Calculated properties

Calculations on Bi2ZrWO8 in C2 (-1.2% biaxial strain in the (010) plane) with DFT (PBEsol) yield a calculated minimum direct band gap of 2.075 eV. With DFT (PBEsol), we obtain for yttrium hafnium zirconium oxide (Y2HfZrO7) in Cm an E_form of -3.5 eV/atom. With EAM (force field), we obtain for the Fe-Pt-Co compound Fe2PtCo in Pmm2 a compression modulus of 172 GPa. With DFT (PBE), we obtain for ruthenium cobalt silicide (RuCo3Si8) in C2/m (at p = 4.5 GPa) a DOS within ~0.4 eV of EF of 0.415 states/eV per atom. Calculations on La3Sb5O12 in I-43m with MACE-MPA-0 (machine-learned potential) yield an average volume per atom of 18 Å^3/atom. With DFT (PBEsol), we obtain for manganese zinc oxide (MnZnO2) in Cm a total magnetic moment per atom of 0.0 μ_B/atom. Calculations on TiSi2O6 in C2 with r2SCAN+D3(BJ) yield a calculated electronic band gap of 4.9 eV. With GFN1-xTB (tight binding), we obtain for Si3GeSn2 in I-4m2 (at p = 1 GPa) a lowest zone-center optical phonon frequency (negative if imaginary) of 20.79 1/cm. With PET-OMat-S (machine-learned potential), we obtain for indium gallium phosphide (In2GaP3) in P3m1 (lattice parameters set to In2GaAs3 values) a compression modulus of 33 GPa. Calculations on ordered Hf0.25Ti0.75Si in Pmmm (under biaxial strain of +3% in the (001) plane) with SevenNet-l3i5 (machine-learned potential) yield an average volume per atom of 16 Å^3/atom. With DFT (PBEsol), we obtain for rhombohedral perovskite LaAlO3 (remark: doubtful) a hole effective mass (harmonic mean over directions) of 1.624 m_0. With DFT (LDA), we obtain for palladium ruthenium silicide (PdRu2Si3) in P4mm a D_calc of 8.272 g cm⁻³, an average nearest-neighbor distance ⟨dNN⟩ of 2.411 Å, an a of 3.145 Å, a lattice parameter c of 15.94 Å and an average distance from the Ru site to its 10 nearest neighbors of 2.678 Å. With WC, we obtain for ordered In1.5Ga0.5O3 in R32 (remark: doubtful: it includes the strain energy of another functional's geometry) an E_form of -1.7 eV/atom. Calculations on K4SbNbO6 in P3 with DFT (LDA) (remark: doubtful) yield an electron band mass of 1.76 m_0. Calculations on silver indium scandium fluoride (Ag2InScF6) in Fm-3m with DFT (PBEsol) yield a D_calc of 5.188 g cm⁻³, an average nearest-neighbor distance ⟨dNN⟩ of 2.242 Å, an a of 8.557 Å and an average distance from the Ag site to its 12 nearest neighbors of 3.028 Å. Calculations on sudburyite (PdSb) in P63/mmc (under biaxial strain of +3% in the (10-10) plane) with DFT (PBE) (remark: doubtful) yield an elastic strain energy of 12.21 meV atom⁻¹.